First-principles data

compound  space group  case  functional  result
Mo  No. 229  step kink (step edge ∥ [1-11]) on the (110) surface, vicinal model: unreconstructed (17 14 -5), interkink distance = 11.7 Å, terrace width = 9.1 Å, Mo site average for coordination 12 within 3.25 Å  DFT (PBEsol)  outward relaxation perpendicular to the vicinal surface relative to the bulk-terminated position 0.04 Å; average relative bond-length change Δd/d_bulk -0.6 %; occupied d-band center relative to the Fermi level -2.54 eV
Al  Fm-3m  step along [010] on the (100) surface, unreconstructed, one layer high, from the vicinal (501) surface with terraces 10.0 Å wide, for the Al atom with 11 neighbours within 3.41 Å  DFT (PBEsol)  outward relaxation perpendicular to the vicinal surface relative to the bulk-terminated position -0.02 Å; average relative bond-length change Δd/d_bulk -0.2 %
Rh  No. 225  kink on the close-packed B-type step (triangular microfacet) on the (111) surface, vicinal model: unreconstructed (13 15 7), interkink distance = 9.3 Å, terrace width = 7.7 Å, Rh site average for coordination 9 within 3.20 Å  DFT (PBEsol)  outward relaxation perpendicular to the vicinal surface relative to the bulk-terminated position -0.05 Å; average relative bond-length change Δd/d_bulk -1.0 %; occupied d-band center relative to the Fermi level -2.63 eV
RuAl  No. 221  [010]-oriented step edge on the aluminum-terminated (100) face, unreconstructed, one layer high, from the vicinal (201) surface with terraces 6.0 Å wide, second lowest-energy edge termination in PBEsol at midway chemical potentials, whose least coordinated atom is Al with 8 neighbours, with 0.5 fewer Al atoms per period than the crystal and its terraces would have, for the Ru atom with 10 neighbours within 3.09 Å  DFT (PBEsol)  outward relaxation perpendicular to the vicinal surface relative to the bulk-terminated position -0.04 Å; average relative bond-length change Δd/d_bulk -1.3 %; occupied d-band center relative to the Fermi level -1.94 eV